{"formula": "Pd6InSb", "sg": "P4/mmm", "xc": "HISS", "density of states within about 0.4 eV of the Fermi level [states/eV per atom]": 0.209}
{"formula": "niobium digermanide", "sg": "P3₂12, #153", "xc": "vdW-DF-cx", "density of states within about 0.4 eV of the Fermi level [states/eV per atom]": 0.358}
{"formula": "Ba₃Hf₂InO₉", "sg": "P3̄m1, #164", "xc": "HSE12", "density of states within about 0.4 eV of the Fermi level [states/eV per atom]": 0.546}
{"formula": "Mo₁₀Si₅P", "sg": "C2, #5", "case": "neutral V_Si (next to 8 Mo and 2 P), 32-atom simulation cell", "xc": "r2SCAN+SOC", "density of states within about 0.4 eV of the Fermi level [states/eV per atom]": 0.643}
{"formula": "SnNi₃S₂Se₂", "sg": "C2, #5", "xc": "PBEsol", "density of states within about 0.4 eV of the Fermi level [states/eV per atom]": 0.732}
{"formula": "WRhCo₂", "sg": "Amm2, #38", "case": "neutral V_Co (site 3 of 3), 32-atom simulation cell", "xc": "HSE03", "density of states within about 0.4 eV of the Fermi level [states/eV per atom]": 0.449, "spin polarisation near the Fermi level [%]": 9.21, "net spin moment of the cell [μB]": 17.89, "largest spin moment on one atom [μB]": 1.786}
{"formula": "Pt₅Zn", "sg": "P4/mmm, #123", "case": "Ni_Pt (site 2 of 3), on 1 of 20 sublattice sites", "xc": "SG4", "density of states within about 0.4 eV of the Fermi level [states/eV per atom]": 1.103}
{"formula": "TiAl7", "sg": "Fm-3m", "case": "neutral Ti-on-Al antisite (next to 10 Al and 2 Ti), 32-atom cell", "xc": "PBEsol", "density of states within about 0.4 eV of the Fermi level [states/eV per atom]": 0.589}
{"formula": "PdAu₃Ag₅Sn₃", "sg": "P3m1, #156", "case": "neutral V_Ag (site 3 of 5), 48-atom simulation cell", "xc": "HSE06", "density of states within about 0.4 eV of the Fermi level [states/eV per atom]": 0.294}
{"formula": "Cr₃Mn₃Te₈", "sg": "R3̄m, #166", "xc": "r2SCAN+rVV10", "density of states within about 0.4 eV of the Fermi level [states/eV per atom]": 0.220, "spin polarisation near the Fermi level [%]": 99.58, "largest spin moment on one atom [μB]": 4.396}
{"formula": "Rh₄SiP", "sg": "R3̄m, #166", "case": "Sb_P, on 1 of 4 sublattice sites", "xc": "HSE06", "density of states within about 0.4 eV of the Fermi level [states/eV per atom]": 0.368}
{"formula": "Pd₃Sb₂S₂", "sg": "I2₁3, #199", "case": "neutral Bᵢ, 28-atom simulation cell", "xc": "HISS", "remark": "doubtful: the cells may differ in a second way, such as a distortion that only some of them made, so their differences needn't come from the stated change", "density of states within about 0.4 eV of the Fermi level [states/eV per atom]": 0.249}